Simulation summary

Within optB88-vdW, MoNi (Pmma) is found to have an average volume per atom of 13.1 Å³/atom.